We ran r²SCAN+rVV10 on Ba6IrP2Br3 in No. 12 and found that its average QTAIM charge of Ba is 1.32 e, its average QTAIM charge of Ir is -1.66 e, its average QTAIM charge of P is -1.85 e and its average QTAIM charge of Br is -0.85 e.
When K2TlInTe4 in No. 121 is calculated with r²SCAN+rVV10, the average QTAIM charge of K is 0.80 e, the average QTAIM charge of Tl is 0.46 e, the average QTAIM charge of In is 0.82 e and the average QTAIM charge of Te is -0.72 e.
When Gd2Mo2O7 in No. 88 is calculated with r²SCAN+U, the average QTAIM charge of Gd is 2.19 e, the average QTAIM charge of Mo is 2.37 e and the average QTAIM charge of O is -1.30 e.
When HgBiAs in No. 63 is calculated with r²SCAN+rVV10, the average QTAIM charge of Hg is -0.06 e, the average QTAIM charge of Bi is 0.59 e and the average QTAIM charge of As is -0.53 e.